DFT results

With HSE06, we obtain for Cs4RbAgO2Te [P4/mmm] (remark: doubtful: it includes the strain energy of another functional's geometry) an E_mix (ref. Cs₅AgO₂Te and Rb₅AgO₂Te, both P4/mmm) of 6.605 meV atom⁻¹.